vdW-DF-cx gives a neutral Ge-on-P antisite in YFe2GeP [I4mm] (25-atom cell, from the pure elements) (remark: doubtful: it includes the strain energy of another functional's geometry) a formation energy of 1.69 eV.
HSE06 predicts that Bi substituting for Se in a sheet of Sn2S3Se (1 in 6) (remark: doubtful) has an ionization energy of 6.42 eV.
PBEsol gives KTlCl4 [I41/a] a shear modulus (Hill average) of 5.16 GPa, a Young's modulus (Hill average) of 13.69 GPa, an elastic constant C11 of 21.56 GPa, an elastic constant C12 of 11.61 GPa, an elastic constant C13 of 8.96 GPa and an elastic constant C33 of 17.48 GPa.
HSE03 gives a (100)-oriented surface of Ta3Ge2 [P4/mbm] (3.4-Å-thick slab) (remark: doubtful: it includes the strain energy of another functional's geometry) a surface energy of 2.49 J/m2.
PBEsol gives MnRhCoSi [F-43m] a density of states within about 0.2 eV of the Fermi level of 0.272 states/eV per atom, a mean Fermi velocity of 5.886 10⁵ m/s, a spin polarisation near the Fermi level of 84.26 %, a shear modulus (Hill average) of 91.05 GPa, a Young's modulus (Hill average) of 242.1 GPa and an elastic constant C11 of 319.6 GPa.
PBEsol gives NaTl2BiI6 [R3] a bulk modulus of 14 GPa.
BEEF-vdW gives Sb substituting for Te (site 2 of 3) in Pb2SeTe [Pm] (1 in 6) (remark: doubtful: it includes the strain energy of another functional's geometry) a substitution energy of 1.38 eV.
BEEF-vdW gives a neutral Hf_{i} center in VHf3TaS10 [P3m1] (45-site supercell) a density of states within about 0.4 eV of the Fermi level of 0.423 states/eV per atom, a spin polarisation near the Fermi level of 32.93 % and a largest spin moment on one atom of 1.320 μB.
BEEF-vdW gives a (010)-oriented surface of Ni2AuAgSn4 [C2/m] (6.1-Å-thick slab) a density of states within about 0.2 eV of the Fermi level of 0.554 states/eV per atom.
r2SCAN predicts that a neutral V_{Ca} center (8-fold site) in Ca5Ga2Al [Fmmm] (32-site supercell) has a mean outward shift of the defect site's first shell of neighbours of -0.048 Å and a largest shift of a host atom of 0.275 Å.
LDA gives a (010)-oriented surface of La2Co2Ge2N [C2/m] (3.9-Å-thick slab) a density of states within about 0.2 eV of the Fermi level of 0.789 states/eV per atom.
MS-B86bl gives a neutral V_{Pb} center (site 1 of 2) in SrPb2Ti3O9 [Pm] (relative to the pure elements, supercell of 30 atoms) (remark: doubtful: it includes the strain energy of another functional's geometry) a formation energy of 3.57 eV.